{"compound": "SiBr4 + SiH3N(CH3)2 → SiBr3N(CH3)2 + SiH3Br (gas-phase ligand exchange)", "method": "transition-state theory with Eckart tunneling on ωB97M-V//ωB97X-D3(BJ)", "remark": "not checked against measurements; part of the path wasn't followed, so the barrier may be higher", "log₁₀ of the rate coefficient in cm³ molecule⁻¹ s⁻¹ at 100 °C in the high-pressure limit": -26.7, "log₁₀ of the rate coefficient in cm³ molecule⁻¹ s⁻¹ at 200 °C in the high-pressure limit": -24.5, "log₁₀ of the rate coefficient in cm³ molecule⁻¹ s⁻¹ at 300 °C in the high-pressure limit": -23.0, "log₁₀ of the rate coefficient in cm³ molecule⁻¹ s⁻¹ at 400 °C in the high-pressure limit": -21.9}
{"compound": "the gas-phase silylation TaCl5 + SiH2Cl2 → Ta(SiHCl2)Cl4 + HCl", "method": "transition-state theory with Eckart tunneling on CCSD(T)//ωB97X-D3(BJ)", "remark": "not checked against measurements; its basis overbinds saddles with such heavy atoms, so the barrier is probably too low", "log₁₀ of the rate coefficient in cm³ molecule⁻¹ s⁻¹ at 100 °C in the high-pressure limit": -36.1, "log₁₀ of the rate coefficient in cm³ molecule⁻¹ s⁻¹ at 200 °C in the high-pressure limit": -31.5, "log₁₀ of the rate coefficient in cm³ molecule⁻¹ s⁻¹ at 300 °C in the high-pressure limit": -28.5, "log₁₀ of the rate coefficient in cm³ molecule⁻¹ s⁻¹ at 400 °C in the high-pressure limit": -26.4}
{"compound": "the gas-phase protolysis PtCl2(CO)2 + CH3CH(CH3)OH → Pt(CH3CH(CH3)O)Cl(CO)2 + HCl", "method": "transition-state theory with Eckart tunneling on r2SCAN-D4//ωB97X-D3(BJ)", "remark": "the same calculation in ωB97M-V missed its lab check on rates", "log₁₀ of the rate coefficient in cm³ molecule⁻¹ s⁻¹ at 100 °C in the high-pressure limit": -28.4, "log₁₀ of the rate coefficient in cm³ molecule⁻¹ s⁻¹ at 200 °C in the high-pressure limit": -25.7, "log₁₀ of the rate coefficient in cm³ molecule⁻¹ s⁻¹ at 300 °C in the high-pressure limit": -24.0, "log₁₀ of the rate coefficient in cm³ molecule⁻¹ s⁻¹ at 400 °C in the high-pressure limit": -22.7}
{"compound": "gas-phase reaction MoCl5 + B(OH)(OSiH3)2 → Mo(OB(OSiH3)2)Cl4 + HCl", "system": "second reactant: a molecular model of boron's hydroxyl; surface modeled: silica", "method": "transition-state theory with Eckart tunneling on r2SCAN-D4//ωB97X-D3(BJ)", "remark": "not checked against measurements", "log₁₀ of the rate coefficient in cm³ molecule⁻¹ s⁻¹ at 100 °C in the high-pressure limit": -18.2, "log₁₀ of the rate coefficient in cm³ molecule⁻¹ s⁻¹ at 200 °C in the high-pressure limit": -17.8, "log₁₀ of the rate coefficient in cm³ molecule⁻¹ s⁻¹ at 300 °C in the high-pressure limit": -17.5, "log₁₀ of the rate coefficient in cm³ molecule⁻¹ s⁻¹ at 400 °C in the high-pressure limit": -17.2}
{"compound": "gas-phase reaction SiCl(CH3)3 + HOSiH2OSiH2OH → Si(CH3)3(OSiH2OSiH2OH) + HCl", "system": "second reactant: a molecular model of a pair of neighbouring silanols; surface modeled: silica", "method": "transition-state theory with Eckart tunneling on r2SCAN-D4//ωB97X-D3(BJ)", "remark": "not checked against measurements; a proton relay through the neighboring OH wasn't searched, and can be far lower", "log₁₀ of the rate coefficient in cm³ molecule⁻¹ s⁻¹ at 100 °C in the high-pressure limit": -28.3, "log₁₀ of the rate coefficient in cm³ molecule⁻¹ s⁻¹ at 200 °C in the high-pressure limit": -25.9, "log₁₀ of the rate coefficient in cm³ molecule⁻¹ s⁻¹ at 300 °C in the high-pressure limit": -24.2, "log₁₀ of the rate coefficient in cm³ molecule⁻¹ s⁻¹ at 400 °C in the high-pressure limit": -23.0}
{"compound": "gas-phase addition pathway from WO2Cl2 + HCHO to W(HCOO)(OH)Cl2", "method": "transition-state theory with Eckart tunneling on PW6B95-D3(BJ)//ωB97X-D3(BJ)", "remark": "not checked against measurements; needs a change of spin, so may be far slower; may be far slower at low pressure; a path in another spin may be far faster; strong spin-orbit coupling is left out", "log10 of the HPL rate coefficient (cm³ molecule⁻¹ s⁻¹) on the singlet PES at 100 °C": -42.0, "log10 of the HPL rate coefficient (cm³ molecule⁻¹ s⁻¹) on the singlet PES at 200 °C": -36.8, "log10 of the HPL rate coefficient (cm³ molecule⁻¹ s⁻¹) on the singlet PES at 300 °C": -33.1, "log10 of the HPL rate coefficient (cm³ molecule⁻¹ s⁻¹) on the singlet PES at 400 °C": -30.5}
{"compound": "gas-phase reaction SiHCl3 + HI → SiHCl2I + HCl", "method": "transition-state theory with Eckart tunneling on CCSD(T)//ωB97X-D3(BJ)", "remark": "the same calculation in ωB97M-V missed its lab check on rates; its basis overbinds saddles with such heavy atoms, so the barrier is probably too low", "log₁₀ of the rate coefficient in cm³ molecule⁻¹ s⁻¹ at 100 °C in the high-pressure limit": -37.4, "log₁₀ of the rate coefficient in cm³ molecule⁻¹ s⁻¹ at 200 °C in the high-pressure limit": -32.1, "log₁₀ of the rate coefficient in cm³ molecule⁻¹ s⁻¹ at 300 °C in the high-pressure limit": -28.7, "log₁₀ of the rate coefficient in cm³ molecule⁻¹ s⁻¹ at 400 °C in the high-pressure limit": -26.3}
{"compound": "gas-phase reaction SiCl4 + N2H4 → SiCl3NHNH2 + HCl", "method": "transition-state theory with Eckart tunneling on CCSD(T)//ωB97X-D3(BJ)", "remark": "the same calculation in ωB97M-V missed its lab check on rates", "log₁₀ of the rate coefficient in cm³ molecule⁻¹ s⁻¹ at 100 °C in the high-pressure limit": -22.9, "log₁₀ of the rate coefficient in cm³ molecule⁻¹ s⁻¹ at 200 °C in the high-pressure limit": -21.0, "log₁₀ of the rate coefficient in cm³ molecule⁻¹ s⁻¹ at 300 °C in the high-pressure limit": -19.8, "log₁₀ of the rate coefficient in cm³ molecule⁻¹ s⁻¹ at 400 °C in the high-pressure limit": -18.9}